First-principles data

crystal, space group, system, functional, result
LT-TiPtGe, -, ε_biax = +1.6% in the (001) plane, PBEsol on HSE06 bands + spin-orbit coupling, directionally averaged hole mobility at 300 K 73.75 cm²/Vs; average μ_h in the strain plane at 300 K 67.37 cm²/Vs; mobility of holes along the normal to the strained plane at T = 300 K 86.52 cm²/Vs
tetragonal PdCu4, I4/m, uniaxially strained by +2.25% along [001], LDA (VWN), computed E_g 0.00 eV